{"formula": "sapphire (Al2O3)", "case": "Cu interstitial (Cu_i), charge +1", "xc": "hybrid DFT (HSE06)", "distance from Cu to O (the 6 nearest O) [Å]": 2.06, "stretching force constant between Cu and O (the 6 nearest O) [eV/Å²]": 5.2, "distance from Cu to Al (the 2 nearest Al) [Å]": 2.18, "stretching force constant between Cu and Al (the 2 nearest Al) [eV/Å²]": 8.7}